| Crystal | Space group | Case | Functional | Density of states within about 0.4 eV of the Fermi energy [states/eV per atom] |
|---|---|---|---|---|
| NaScN2I2 | P4/mbm, No. 127 | S-for-I substitution, doped with 12.5% sulfur | DFT (PBE) | 0.426 |